Computed values

| formula | symmetry | case | functional | aluminum-27 nuclear quadrupole coupling eQV_zz/h [MHz] | site spin magnetisation (Voronoi-cell integration) [electrons] |
|---|---|---|---|---|---|
| wurtzite AlN | P63mc | Be on Al's site next to Hf on Al's site, charge -1, spin 1/2, about C1 symmetry, nucleus: Al with 4 N at 1.87 to 1.90 Å, 5.41 Å from the atom with the most spin | DD-PBE0 on HSE06 geometries | 2.13 | 0.006 |
| alpha-Al2O3 | R-3c | Hf on Al's site next to a vacancy of Al, charge -3, spin 1/2, about C1 symmetry, nucleus: Al with 6 O at 1.83 to 1.99 Å, 2.92 Å from the atom with the most spin | r²SCAN on HSE06 geometries | 2.36 | 0.008 |